Calculated properties

Y2CuSb4 (P-4m2) by r2SCAN+rVV10 → real part of the dielectric function at 633 nm 1.3, Im(ε) at 633 nm 9.5
Mg-In-Ga compound Mg8In2Ga3 (Cmmm) by DFT-r2SCAN → real part of the dielectric function at 633 nm -11, Im(ε) at 633 nm 29
Ti5Ge3N (P63/mcm) by DFT-r2SCAN → real part of the dielectric function at 633 nm 4.6, Im(ε) at 633 nm 19
Ca2AgAtO6 (R3) by DFT-r2SCAN → real part of the dielectric function at 633 nm 1.9, Im(ε) at 633 nm 2.1